Computed values

Rb5CuSe3 (space group P-62m, #189) was studied in revPBE+D3(BJ) (remark: doubtful), where its hole effective mass (harmonic mean over directions) equals 3.015 m_e.

Co2SnO4 (space group Imma, #74) (lattice fixed to that of Co2RuO4) was studied in GGA-PBE (remark: doubtful), where its D(E) averaged from about 0.4 eV below to about 0.4 eV above E_F equals 0.513 states/eV per atom and its spin polarization near the Fermi level equals -44.92 %.